First-principles data

Within r²SCAN+rVV10, graphene-supported Re_6 cluster (lowest heaped or upright form) is found to have a smallest Re-Re separation within the cluster of 2.38 Å, a nearest-neighbor distance to a surface C atom of 2.30 Å, a net Bader charge of the cluster of 1.08 e, a sum of the Hirshfeld spin moments of the cluster atoms of 1.0 Bohr magnetons and an adhesion energy from a single-point free-cluster reference at the supported geometry (positive if bound) of 2.73 eV.